Computed values

According to r²SCAN, a neutral Ta vacancy defect (Vac_Ta) (site 3 of 3) in Zr3Ta5C8 (C2/m, No. 12) (48-atom cell, chemical potentials of the pure elements) has a formation energy of 7.18 eV. At the HSE06 level, a neutral P-on-In antisite (site 2 of 4) in In4Al3P6As (R3m) (42-atom cell, from the pure elements) (remark: doubtful: it includes the strain energy of another functional's geometry) shows a formation energy of 2.70 eV. At the r2SCAN+SOC level, a neutral C interstitial in NiHfP2 (P4/nmm) (32-atom cell, from the pure elements) shows a formation energy of 3.49 eV. At the HSE06 level, a neutral Hf vacancy defect (Vac_Hf) in Hf2Ti3Rh (R-3m, No. 166) (24-atom cell, chemical potentials of the pure elements) (remark: doubtful: it includes the strain energy of another functional's geometry) shows a formation energy of 3.67 eV. According to HSE06, a neutral Zn vacancy (site 2 of 7) in HgZn7SeTe7 (Pm) (32-atom cell, from the pure elements) (remark: doubtful: it includes the strain energy of another functional's geometry) has a formation energy of 3.14 eV. According to r2SCAN+D3(BJ), a neutral Cs vacancy defect (Vac_Cs) (6-fold site) in Cs3GeF7 (P4/mbm, No. 127) (44-atom cell, chemical potentials of the pure elements) (remark: doubtful: it includes the strain energy of another functional's geometry) has a formation energy of 6.58 eV. At the LDA level, a neutral Si vacancy defect (Vac_Si) (site 6 of 7) in ordered Ge0.125Si0.875 (Pmn21, No. 31) (Si-rich limit, 32-atom supercell) (remark: doubtful: it includes the strain energy of another functional's geometry) shows a formation energy of 3.41 eV. According to r2SCAN+SOC, a neutral Rh-on-Zn antisite in RhZnSn (F-43m) (24-atom cell, from the pure elements) has a formation energy of 0.58 eV. At the r2SCAN+D3(BJ)-ATM level, the neutral H interstitial (H_i) in Hf4O (R-3, No. 148) (O-rich limit, 30-atom supercell) shows a formation energy of -0.41 eV. At the r²SCAN level, a neutral Zn vacancy defect (Vac_Zn) (next to 3 Se and 1 Te) in ordered ZnSe0.4Te0.6 (Imm2, No. 44) (30-atom cell, chemical potentials of the pure elements) (remark: doubtful) shows a formation energy of 2.92 eV. At the r²SCAN level, a neutral Sr vacancy in SrIn4Ga3 (P4/mmm) (32-atom cell, from the pure elements) shows a formation energy of 2.13 eV. According to WC, a neutral O vacancy defect (Vac_O) (site 3 of 4) in ZnTiNb2O8 (P2, No. 3) (24-atom cell, chemical potentials of the pure elements) (remark: doubtful: it includes the strain energy of another functional's geometry) has a formation energy of 5.73 eV. At the r²SCAN level, a neutral O vacancy (site 4 of 5) in V2O5 (Cc) (28-atom cell, V-rich) shows a formation energy of -0.42 eV. According to PBEsol, a neutral Zr vacancy defect (Vac_Zr) (site 1 of 2) in Hf3Zr4N7 (R3, No. 146) (28-atom cell, chemical potentials of the pure elements) (remark: doubtful) has a formation energy of 2.69 eV. According to r2SCAN+rVV10, a neutral As-on-W antisite in WAs2 (C2/m) (36-atom cell, As-rich) has a formation energy of 2.20 eV. At the MACE-MPA-0 (machine-learned potential) level, a neutral Ta-on-V antisite in TaNb4VC3 (P3m1) (36-atom cell, from the pure elements) shows a formation energy of -0.26 eV. According to PBEsol, neutral Ti on the Au site (Ti_Au) in Ti4AuInN2 (P-6m2, No. 187) (32-atom cell, chemical potentials of the pure elements) has a formation energy of 0.71 eV. According to HSE06, the neutral C interstitial (C_i) in Au8CuSn2 (Immm, No. 71) (33-atom cell, chemical potentials of the pure elements) (remark: doubtful: it includes the strain energy of another functional's geometry) has a formation energy of 3.91 eV. According to optB88-vdW, neutral Ag on the Au site (Ag_Au) (site 1 of 4) in Au7Ag3 (P-1, No. 2) (Ag-rich limit, 30-atom supercell) (remark: doubtful: it includes the strain energy of another functional's geometry) has a formation energy of -0.13 eV. According to HSE06, neutral Se on the Pb site (Se_Pb) (next to 2 S and 4 Te) in ordered PbS0.2Se0.4Te0.4 (Immm, No. 71) (30-atom cell, chemical potentials of the pure elements) (remark: doubtful: a reported test of magnetic order or of stability may not show what is said of it) has a formation energy of 1.75 eV. At the r2SCAN+SOC level, a neutral La vacancy defect (Vac_La) (4-fold site) in La3SnO2 (I4/mmm, No. 139) (30-atom cell, chemical potentials of the pure elements) (remark: doubtful: it includes the strain energy of another functional's geometry) shows a formation energy of 0.06 eV. At the r²SCAN level, a neutral Fe vacancy defect (Vac_Fe) (site 2 of 3) in Fe5Al2 (R-3m, No. 166) (Fe-rich limit, 28-atom supercell) shows a formation energy of 1.68 eV. At the r2SCAN+SOC level, neutral W on the Ti site (W_Ti) in TiW6 (R-3m, No. 166) (Ti-rich limit, 28-atom supercell) (remark: doubtful) shows a formation energy of 0.32 eV. According to vdW-DF2, a neutral Sb interstitial (Sb_i) in Y5ScSb6 (C2/m, No. 12) (36-atom cell, chemical potentials of the pure elements) (remark: doubtful: it includes the strain energy of another functional's geometry) has a formation energy of 4.82 eV. According to r2SCAN+D3(BJ), a neutral P vacancy defect (Va_P) (next to 3 Ti and 3 V) in TiV3C2P2 (P3m1, No. 156) (32-atom cell, chemical potentials of the pure elements) has a formation energy of 2.78 eV. According to LDA, neutral Ca on the Sr site (Ca_Sr) in SrCaSi (F-43m, No. 216) (24-atom cell, chemical potentials of the pure elements) (remark: doubtful: it includes the strain energy of another functional's geometry) has a formation energy of 0.00 eV. At the LDA level, a neutral Se vacancy defect (Vac_Se) (site 2 of 4) in CrPSe4 (P-1, No. 2) (36-atom cell, chemical potentials of the pure elements) (remark: doubtful: it includes the strain energy of another functional's geometry) shows a formation energy of 0.74 eV. At the r²SCAN level, a neutral Zr vacancy defect (Vac_Zr) (site 1 of 2) in Zr4N5 (C2/m, No. 12) (N-rich limit, 27-atom supercell) shows a formation energy of 2.60 eV. According to r²SCAN, the neutral H interstitial (H_i) in CaRh3Ga2 (P6/mmm, No. 191) (36-atom cell, chemical potentials of the pure elements) has a formation energy of -0.54 eV. According to r²SCAN, a neutral S vacancy in ZrPS (C2/m) (30-atom cell, from the pure elements) has a formation energy of 2.66 eV. At the HSE06 level, a neutral Ga vacancy defect (Vac_Ga) (site 2 of 4) in InGa4AlSb6 (Pm, No. 6) (24-atom cell, chemical potentials of the pure elements) (remark: doubtful: it includes the strain energy of another functional's geometry) shows a formation energy of 2.98 eV. At the r2SCAN+rVV10 level, a neutral Pb vacancy defect (Vac_Pb) (11-fold site) in Pb4F7I (Cmcm, No. 63) (24-atom cell, chemical potentials of the pure elements) (remark: doubtful: the cell's symmetry or starting geometry may have kept it from a lower structure) shows a formation energy of 6.00 eV.